First-principles data

According to HSE06 (partly with r2SCAN force constants) + T-matrix and Boltzmann transport, Y on the Si site (YSi) in 4H-SiC (4H, Si(k) site, q = 0, 1 unpaired electron, 1e20 defects/cm³, T = 300 K, relaxation-time approximation) (remark: the same calculation in r2SCAN missed its lab check; leaves out scattering by the defect's spin or reorientation; rough, as its electronic state depends on the k-points) has a cut-off frequency below which phonon modes account for 50% of the lattice heat conduction of 2.7 THz and a phonon mean-free-path threshold below which 50% of heat conduction occurs of 200 nm.
According to LDA on r2SCAN+rVV10 geometries, a free-standing (-111) film of 6 cation layers cut from monoclinic (P21/c) HfO2 (bare, doped with 2 Gd for Hf and 1 O vacancy per 44 Å² cell, dopants in the second cation layer) (remark: not checked against measurements; includes a move of the O vacancy to the surface) has a solution energy relative to bixbyite Gd2O3 and monoclinic HfO2 of 0.125 eV per Gd and a doping-induced change in the vacuum level difference (dopant-side surface minus opposite surface) of -0.32 eV.
According to PBEsol on HSE06 geometries, the complex formed by Nb on the Hf site and In on the Hf site (NbHf–InHf) in m-HfO2 (charge +1, spin 1/2, about C1 symmetry, nucleus: Nb with 7 O at 1.88 to 2.26 Å, part of the defect, 3.75 Å from the atom with the most spin) has a ∫(ρ↑ − ρ↓) dV over the atom's Voronoi cell of -0.003 electrons.
According to DD-PBE0 on HSE06 geometries, vanadium (V, which isn't a vacancy) on Al's site in α-Al2O3 (space group R-3c) (charge +1, spin 1/2, about C1 symmetry, nucleus: Al with 6 O at 1.83 to 2.00 Å, 2.83 Å from the atom with the most spin) (remark: the sign means little, as η is near 1) has a ²⁷Al C_Q of -2.09 MHz.
According to rev-vdW-DF2, the band of the antisymmetric deformation of CH3 bonded to two Si (the lower in wavenumber of 2 such; one mode per cell) at the reacting site after the step SiMe3(NMe2) → SiMe3* + NMe2* on pristine (0001) face of beta-Si3N4 (cell area 1.5 nm²) (remark: not checked against measurements; the product may have lower forms) has an infrared intensity I_⊥ (per cell, field perpendicular to the surface plane) of 2.2 km/mol.
According to HSE06 on r2SCAN geometries, InSb (F-43m) with Te replacing 3.12% of the Sb atoms (4.5×10²⁰ cm⁻³) (periodically arranged neutral impurities, cell dimensions from r2SCAN+rVV10 for the undoped crystal, no spin-orbit interaction) (remark: this method missed its lab check; the sampled k-points may miss some valleys) has an upward shift of the absorption onset energy (pristine host, same electron density, uniform neutralising background) of 1.028 eV, an electron effective mass from the plasma frequency (undoped host in jellium, same n) of 0.176 m_0 and an unscreened plasma energy ħω_p of the undoped host at the same electron density in jellium of 1.88 eV.
According to rev-vdW-DF2, HCOOH* on cod-precovered Ru(0001) (1.3 cod/nm²) (1.59 nm² cell, cod: 1,5-cyclooctadiene) (remark: this method missed its lab check on clean surfaces; the clean surface's cell may differ in width) has an E_ads − E_ads(clean surface), positive if weaker of 0.12 eV.
At the PBEsol on rescaled r2SCAN geometries level, a single He atom inserted into amorphous Ti37Al27C36 (in one cell, at the most stable site, with nearby atoms Al 1.98, C 2.38, Ti 3.09 Å away, without zero-point energy) (remark: not checked against measurements; a learned potential made the glass) shows an E_s at the lowest-energy site per atom, relative to gas-phase He of 1.26 eV.
According to r²SCAN, the 13 O atoms (those within 4 Å of the defect) at interstitial H (charge -1; as H on metal; nearest metals In at 1.8 Å, In at 1.9 Å, Ga at 2.9 Å, Ga at 3.0 Å and Ga at 3.1 Å) in amorphous phase of In-Ga-Zn-O with 3:2:1 cation stoichiometry (remark: not checked against measurements; a learned potential made the glass; usually not the lowest form at this charge; includes a lasting rearrangement of the glass; without the cell's charged background, about 0.2 eV higher per unit of positive charge) has a mean initial-state O 1s core-level shift (CLS) in binding energy vs. the same atoms without the defect of -0.04 eV.
According to ωB97X-D3(BJ), the gas-phase ligand exchange TaH3Cp2 + SiH2Cl2 → TaH2Cp2Cl + SiH3Cl has a singlet TS entropy relative to isolated reactants (T = 298 K, p = 1 bar) of -170.1 J/(mol K) and a ZPE correction to the singlet barrier height measured from the isolated reactants of 9.3 kJ mol⁻¹.
According to r2SCAN+rVV10, the band of the bend of SnH bonded to three Si (2 modes per cell) at the reacting site after the step GeH4(g) → GeH3* + H* (at the two atoms of one dimer (bare Si and bare Sn)) on bare Si(001)-2×1 (cell area 2.4 nm²) (remark: the product may have lower forms) has a position of the band's lowest-lying mode in the harmonic approximation of 454 cm^-1 and an ω_harm (highest mode of the band) of 461 cm^-1.
At the TASK on r2SCAN geometries level, β-Ga2O3 (C2/m) with Pb on 8.33% of the Ga sites (3.2×10²¹ cm⁻³) (periodic array of neutral dopants, site beside 6 O, at the undoped r2SCAN lattice, site symmetry m, no spin-orbit coupling) (remark: not checked against measurements; its carriers are neither clearly free nor bound) shows a calculated mean energy of the minority-spin Pb s level in the gap (above the valence band edge) of 3.23 eV, a calculated bottom of the minority-spin Pb s level in the gap (above the valence band edge) of 2.71 eV, a calculated top of the minority-spin Pb s level in the gap (above the valence band edge) of 3.43 eV, a filling of the minority-spin Pb s level in the gap of 1 % and a share on Pb of the minority-spin Pb s level in the gap of 40 %.
At the r²SCAN level, an O atom (bonded to 2 In and 1 Ga; 2.37 Å from the defect) at interstitial H (charge +1; as a hydroxyl; nearest metals Ga at 2.4 Å, In at 2.6 Å, Ga at 2.7 Å, Zn at 2.9 Å and Ga at 3.2 Å) in amorphous phase of In-Ga-Zn-O with 1:3:2 cation stoichiometry (remark: not checked against measurements; a learned potential made the glass; without the cell's charged background, about 0.2 eV higher per unit of positive charge; with the core hole its sign may differ) shows an initial-state oxygen 1s core-electron binding energy minus its mean value in the film without defects of -0.47 eV and an initial-state oxygen 1s core-electron binding energy minus that of the same atom without the defect of -0.01 eV.
According to r²SCAN, an O atom (bonded to 1 In and 3 Zn; 2.89 Å from the defect) at an O vacancy holding one H (charge +1; as H on metal; the missing O was bonded to 4 Zn; nearest metals Zn at 1.8 Å, Zn at 2.1 Å, Zn at 2.7 Å, Zn at 2.8 Å and Ga at 3.5 Å) in amorphous phase of In-Ga-Zn-O with 1:3:6 cation stoichiometry (remark: not checked against measurements; a learned potential made the glass; without the cell's charged background, about 0.2 eV higher per unit of positive charge; with the core hole its sign may differ) has an initial-state oxygen 1s core-electron binding energy minus its mean value in the film without defects of -0.44 eV and an initial-state oxygen 1s core-electron binding energy minus that of the same atom without the defect of 0.05 eV.
According to r2SCAN on HSE06 geometries, Pt on the Mg site (PtMg) in MgO (charge -1, spin 1/2, about D4h symmetry, nucleus: O with 5 Mg at 1.99 to 2.13 Å and 1 Pt at 2.25 Å, 2.25 Å from the atom with the most spin, mean of 4 alike) (remark: in a test radical the isotropic part was over 25% off the all-electron value) has an isotropic hyperfine parameter a for ¹⁷O of -68.9 MHz and an electron–nuclear dipolar coupling constant T for ¹⁷O (A∥ = A_iso + 2T) of -12.4 MHz.
According to LAK with a full core hole on r2SCAN geometries, an O atom (neighbours Ga at 1.80 Å (which has 4 O), Ga at 1.92 Å (4 O), In at 2.22 Å (6 O); 3.12 Å from the defect) at an O vacancy (charge 0; the missing O was bonded to 3 Ga; nearest metals Ga at 1.5 Å, Ga at 1.6 Å, Ga at 2.6 Å, In at 3.1 Å and Ga at 3.4 Å) in amorphous InGaO_x (In/Ga = 1/2) (broadened by 1 eV, energy scale aligned to the experimental peak of ZnO) (remark: not checked against measurements; a learned potential made the glass) has an absolute height of the 1st of 3 peaks in the oxygen K-edge absorption spectrum of 1.19 Mb, a maximum cross-section σ_max of O K-edge absorption peak 2 of 3 of 0.80 Mb and an O K-edge NEXAFS cross section at the 3rd of 3 maxima of 0.45 Mb.